Computed values

Within r2SCAN+rVV10, a free-standing (11-20) film of 5 cation layers cut from wurtzite (P63mc) GaN (bare) (remark: not checked against measurements) is found to have a surface energy (mean of both faces) of 2.19 J/m2, an energy relative to the bulk wurtzite (P63mc) phase of 783.4 meV per cation and a magnitude of the difference between its faces' vacuum levels of 0.00 eV.
the (101) symmetric tilt grain boundary about the [010] axis in θ-CuAl2, with Ni replacing Cu (with 1.08 solute atoms per square nanometre) was studied in r2SCAN meta-GGA (remark: a lower structure of the clean boundary exists), where its shortest Ni-Al distance equals 2.34 Å, its shortest Ni-Cu distance equals 2.42 Å and its expansion normal to the boundary, relative to the clean one equals -0.02 Å.
Within LC-ωPBE-D3(BJ)/SMD//B3LYP-D4, the oxidative attack of H2O2 on the Ga–P bond of the GaCl2(H2O)–PH2 cluster model of GaP in water (+3 explicit H₂O, c(etchant) = 1 mol/L, stepwise oxidation, alternative to the most favorable path found) (remark: this method missed its lab check; the metal has fewer neighbors than in many solids, so may react far more easily than its film; the metal may hold too few waters; ωB97M-V's barriers on metals are below measured ones) is found to have a Gibbs energy barrier at 25 °C (largest rise from the reactants or any minimum reached first) of 128.0 kJ/mol.
Within CCSD(T)//ωB97X-D3(BJ), the electron-induced heterolytic cleavage C2F5Cl → CF3CFCl⁺ + F⁻ in the gas phase (parent molecule: chloropentafluoroethane) (remark: not checked against measurements) is found to have a thermochemical threshold energy at 0 K of 10.59 eV.
The ligand transfer F* + GeCl4 → Cl* + GeFCl3, which hands Cl to a top Al atom (originally bonded to 6 F) on α-AlF3(01-12) at the hexacoordinated surface site (A = 1.92 nm² per surface cell) was studied in HSE06-D3(BJ)//r2SCAN+rVV10 (remark: r2SCAN+rVV10 missed its lab check on barriers; a lower path may exist; the barrier may be largely the molecule's release from another site; the saddle may be that of another motion), where its activation barrier (from the adsorbed state) equals 0.98 eV, its transition-state energy (relative to the separated reactants) equals 0.32 eV, its reverse barrier (from the adsorbed products) equals 1.17 eV and its overall barrier (largest rise from any state to a later one, desorption included) equals 1.28 eV.
Within DD-PBE0 on HSE06 geometries, the Mg-O pair (Mg_Zn–O_i) in IGZO in P2/m (Ga and Zn ordered in rows, charge +1, spin 1/2, about Cs symmetry, nucleus: O with 1 O at 1.33 Å, 1 Mg at 2.12 Å and 1 In at 2.23 Å, part of the defect and with the most spin, mean of 2 alike) is found to have an isotropic ¹⁷O hyperfine coupling a of -40.0 MHz, an axial ¹⁷O hyperfine coupling b (A∥ = a + 2b) of -83.6 MHz and a net spin on the atom (in its Voronoi cell) of 0.463 electrons.
Within LAK on r2SCAN geometries, the 36 Zn atoms in amorphous InGaZnO_x (In/Ga/Zn molar ratio 1/1/2) (undefected host, quenched structure no. 4) (remark: such values missed their lab check; a learned potential made the glass) is found to have a mean size of the quadrupole coupling C_Q of ⁶⁷Zn (over all) of 23.0 MHz, a mean size of the quadrupole coupling C_Q of ⁶⁷Zn (over the 25 bonded to 4 O) of 22.6 MHz and a mean size of the quadrupole coupling C_Q of ⁶⁷Zn (over the 9 bonded to 5 O) of 18.0 MHz.
The etch step (*O)2Si(OH)2 + HCOOH(g) → (*O)Si(OCHO)(OH)2 + *OH (HCOOH breaking the Si-O back bond) on α-quartz SiO2(0001) with 9.7 geminal silanols per nm² (1.44 nm² cell) was studied in r2SCAN+rVV10, where its highest occupied level of the slab (before the step, relative to vacuum) equals -8.38 eV, its lowest unoccupied level of the slab (before the step, relative to vacuum) equals -1.92 eV and its change in the cell's outward dipole (at the transition state, from the surface before the step) equals 0.08 e Å.
Within HSE06 hybrid DFT, nitrogen incorporated in place of oxygen in an amorphous In-Zn-O network (In-to-Zn ratio of 2 to 1) (O site, d(O–In) = 2.05, 2.10, 2.20, 2.34 Å in the pristine structure) (remark: a learned potential made the glass; not checked against measurements, and a related check on crystals missed; the RPA puts such levels lower in energy; one site in one model) is found to have a transition level below conduction band (+1/-1) of -0.29 eV.
A Br atom (bonded to Ti, and to 3 Ru of the surface; one of 2 alike) of intact adsorbed TiBr4 on bare Ru(0001) (coverage 0.99 per nm²) was studied in PBEsol ΔSCF on r2SCAN+rVV10 geometries (remark: its lab check passed, but had no case like this; partly dissociated, with a bond stretched by over 18%), where its core-level Br 3d5/2 binding energy (from the Fermi level, calibrated to one measured line) equals 69.69 eV.
Within ωB97M-V//ωB97X-D3(BJ), the gas-phase dissociation RhCp(CO)(PMe3)⁺ → RhCp(PMe3) + CO⁺ (remark: not checked against measurements; a ground state's spin is unsure) is found to have a dissociation energy at 0 K of 10.26 eV.
wurtzite-type AlN with strontium substituted on 25% and hafnium on 25% of the cation sites (σ = 0, single SQS configuration, Al24Sr12Hf12N48) was studied in HSE06 hybrid DFT (remark: the same calculation in r2SCAN+rVV10 missed its lab check), where its electromechanical coupling kt² equals 11.6 %.
Within r2SCAN+rVV10//rev-vdW-DF2, *RhI3 → *RhI2 + *I over Rh(111) (remark: the same calculation in rev-vdW-DF2 missed its lab check; the slab's lower magnetic state isn't used) is found to have an activation barrier from the adsorbed reactant of 0.25 eV and an energy of the transition state relative to the gas-phase reactant of -7.11 eV.
The recoil ejection of GeH from the surface of Ge(110) with a monolayer of H in on-top sites (one per top-layer Ge) (one run with GeH recoiling as a unit at an initial 8.827 eV along the outward normal, bound to the surface by 3 Ge–Ge bonds, its Ge starting 1.26 Å below the uppermost atom, 1.36 nm² supercell at 0 K) was studied in r2SCAN molecular dynamics, where its magnetic moment within the GeH's atomic spheres (at 10.6 fs) equals 0.00 μB, its magnetic moment within the GeH's atomic spheres (at 22.31 fs) equals 0.00 μB, its magnetic moment within the GeH's atomic spheres (at 35.15 fs) equals 0.22 μB, its magnetic moment within the GeH's atomic spheres (at 50.46 fs) equals 0.30 μB, its magnetic moment within the GeH's atomic spheres (at 70.26 fs) equals 0.16 μB and its magnetic moment within the GeH's atomic spheres (at 92.3 fs) equals 0.14 μB.
Within r2SCAN + transition-state theory with a kT/h prefactor, an O vacancy near the interface of amorphous ZrO2 on amorphous SiO2 (2.7 Å into the amorphous ZrO2 from interface 1, total charge +1, reaction: H in the O vacancy → the vacancy + H on a nearby anion) (remark: one path at one site in one model; the products have a lower arrangement; not checked against measurements) is found to have a log10 of the zero-point-corrected reverse rate per second (at 125 °C) of 8.9 and a log10 of the zero-point-corrected reverse rate per second (at 400 °C) of 10.8.
the O + Sb system (two neutral atoms in free space) (zero of energy at infinitely separated atoms, lowest electronic state obtained) was studied in scalar-relativistic CCSD(T) (remark: not checked against measurements), where its interaction energy (1.1 Å apart) equals 40.04 eV, its interaction energy (1.2 Å apart) equals 21.73 eV, its interaction energy (1.3 Å apart) equals 10.33 eV, its interaction energy (1.4 Å apart) equals 3.452 eV, its interaction energy (1.5 Å apart) equals -0.526 eV and its interaction energy (1.6 Å apart) equals -2.679 eV.